[r2SCAN+U] Mn3Ti3O8 [P21/c]: maximum local magnetic moment = 4.19 μ_B, magnetisation μ0M = 0.00 T, FM stabilisation energy against the most favourable competing order = -43 meV per magnetic atom
[r²SCAN] NiZr2P [P21/m]: total magnetic moment per atom = 0.0 μ_B/atom
[vdW-DF3-opt2] SnAg2Br6 [R-3]: mean atomic volume = 28 Å³/atom
[GGA-PBE] FeNaS2 [I-42d]: computed min. direct gap = 0.77 eV